DFT results

indium zinc oxide (amorphous, 1 In per 1 Zn), O atom (bonded to 2 In and 2 Zn at 1.93 to 2.20 Å) (the lower in coupling of 2 such), no defects, quench #7 by LAK on r2SCAN geometries (remark: such values missed their lab check; a learned potential made the glass) → quadrupole coupling C_Q of ¹⁷O 0.98 MHz
gallium zinc oxide (amorphous, 2 Ga per 1 Zn), O atom (bonded to 1 Ga and 2 Zn; 2.82 Å from the defect) at an O vacancy (charge +2; the missing O was bonded to 2 Ga and 1 Zn; nearest metals Ga at 1.8 Å, Zn at 2.3 Å, Ga at 2.4 Å, Ga at 3.1 Å and Ga at 3.1 Å) by LAK on r2SCAN geometries (remark: such values missed their lab check; a learned potential made the glass) → quadrupole coupling C_Q of ¹⁷O 4.11 MHz